| Compound | System | Method | Remark | Smallest-magnitude principal value of the ²⁵Mg hyperfine tensor [MHz] | Intermediate-magnitude principal value of the ²⁵Mg hyperfine tensor [MHz] | Largest-magnitude ²⁵Mg A-tensor eigenvalue [MHz] |
|---|---|---|---|---|---|---|
| B1 magnesium oxide | F_O-Sc_Mg complex, charge 0, spin 1, about Cs symmetry, nucleus: Mg with 5 O at 2.03 to 2.14 Å, 2.93 Å from the atom with the most spin, mean of 2 alike | DFT-HSE06 | the ground state is unsure; the isotropic part lacks core polarization | -32.3 | -32.5 | -36.9 |